Simulation summary

[WC] CaPd2InGa in P4/nmm, No. 129: near-Fermi-level density of states (DOS, window half-width ≈ 0.2 eV) = 0.493 states/eV per atom
[hybrid DFT (HSE06)] L12 FePd3 in Pm-3m, No. 221: magnetic moment = 1.14 μB per atom; vs experiment: saturation moment per atom 1 μB (Cu3Au type, approximate value)
[r2SCAN+SOC] ordered Sn0.25Ge0.75 in I-42d, No. 122, antimony at the tin position (Sb_{Sn}), substitution level 1/8 (remark: doubtful: it includes the strain energy of another functional's geometry): energy of substitution = 0.65 eV
[hybrid DFT (HSE06)] SrMg2Rh in Cmcm, (001) surface, 12.0 Å film: near-Fermi-level density of states (DOS, window half-width ≈ 0.2 eV) = 0.363 states/eV per atom